DFT results

bare Ge(100), with buckled dimers (p(2×2)), O atom (bonded to C, and to Ge of the surface) of intact adsorbed acetic acid, coverage 0.78 per nm²
functional: r2SCAN+rVV10
oxygen–carbon bond length: 1.24 Å
bond length between adsorbate O and surface Ge: 2.04 Å
z coordinate relative to the highest non-hydrogen atom of the slab without adsorbate: 1.1 Å

hydroxylated monoclinic ZrO2(-111), with 4.5 bridging OH per nm², carrying the product of Mo(CO)6 → Mo(CO)5* + CO, reaction Mo(CO)5* + H2 → Mo(CO)5(H2) (which leaves the surface), 1.33 nm² supercell
functional: ωB97M-V//r2SCAN+rVV10
remark: not checked against measurements
ΔE‡ (from the adsorbed state): 0.97 eV
ETS relative to the separated reactants: 0.74 eV
reaction energy to the adsorbed products, relative to the separated reactants: 0.33 eV
reaction energy from the separated reactants to the separated products: 1.03 eV
gaseous product desorption energy: 0.70 eV

elementary step *Al(N(CH3)2)2Cl → *Al(N(CH3)2)Cl + *N(CH3)2 over the Al-terminated RuAl (100) facet
functional: optB88-vdW//rev-vdW-DF2
remark: this method puts whole depositions too far uphill
reaction energy at infinite separation of the adsorbed species: 0.90 eV

ZrHfO4 in Pc, Mg dopant on a Hf site, total magnetic moment 0 μB for q = 0 and 1 μB for q = -1
functional: DD-r2SCAN
remark: the same atoms are lower as another defect; one charge is never the lowest (negative U)
(0/1−) charge transition level above the VBM: 1.85 eV
(0/1−) charge transition level below the CBM: 4.48 eV

clean Si(001)-2×1, strained by +3.0% in its plane, reaction GeH4(g) → GeH3* + H* (dissociative adsorption) at the two atoms of one dimer (bare Si and bare Si), 2.51 nm² cell
functional: RPBE//r2SCAN+rVV10
remark: not checked against measurements
binding energy before reaction (negative if bound): 0.07 eV
product energy referenced to the separated reactants: -1.85 eV

BMe3 adsorbed on amorphous Al2O3 with 7.2 OH per nm², coverage 0.90 per nm², intact
functional: r2SCAN+rVV10
remark: one small patch, and a learned potential made the glass; the surface is metastable, as it has a lower form
sum of the net atomic Bader charges over the adsorbate: -0.01 e
adsorption-induced vacuum level shift: 0.59 eV

H loss from cyclic CH(SiH2)CHCHCHCH* to cyclic CH(SiH)CHCHCHCH* and adsorbed H on Si-terminated Mo3Si(110)
functional: rev-vdW-DF2
remark: not checked against measurements
reaction energy at infinite separation of the adsorbed species: 0.39 eV

gaseous SnCl4
functional: PBE0-D3(BJ)
permanent dipole moment: 0.00 D
energy of the highest-lying occupied molecular orbital: -9.78 eV
theoretical HOMO/LUMO gap, ΔEH-L: 6.59 eV
zero-point vibrational energy (ZPVE): 12.7 kJ mol⁻¹
standard entropy S° at 298 K: 364 J/(mol K)
harmonic frequency of the strongest IR band: 403 cm-1